Simulation summary

[r2SCAN] CuMg(SO4)2 in P21/c, at 600 K: single-grain lattice thermal conductivity κ_l (a axis, 100 nm grain) = 1.9 W/(m K), phonon thermal conductivity in the b direction inside one 100 nm grain = 2.1 W/(m K), c-axis lattice thermal conductivity of a single 100 nm grain = 2.2 W/(m K)
[r²SCAN and HSE06] LuCu2O4 in I41/a: total (electronic + ionic) dielectric constant = 11.6
[r²SCAN + spin-orbit coupling] B20 RhGe, p-type conduction (remark: The undoped crystal's own electrons and holes change the coefficient by 10 μV/K or more up to 10²¹ per cm³ at 300 K, up to 10²¹ at 600 K and up to 10²¹ at 900 K, and the second set's often at heavier doping and lower temperature too. Those values hang on the overlap, and on giving electrons and holes the same relaxation time. HSE06 gives these bands no gap): 600 K Seebeck coefficient when doped to 1e+18 carriers per cubic centimeter = 29 uV/K, 600 K Seebeck coefficient when doped to 1e+19 carriers per cubic centimeter = 30 uV/K, 600 K Seebeck coefficient when doped to 1e+20 carriers per cubic centimeter = 33 uV/K, 600 K Seebeck coefficient when doped to 1e+21 carriers per cubic centimeter = 52 uV/K
[r2SCAN] Ga2SnO4 in #40: specific heat c_v at 298 K = 0.418 J g⁻¹ K⁻¹